Calculated properties

Compound & Space group & Theory & Result \\
\hline
CaLa3Mn4O12 & Pm & r2SCAN+U & resistivity times mean free path along worst axis 38.5 ×10⁻¹⁶ Ω m²; spin polarisation of current 100 % \\
Ba5Ca7 & Pmm2, no. 25 & DFT-r2SCAN & volume 52.7 Å³ per atom \\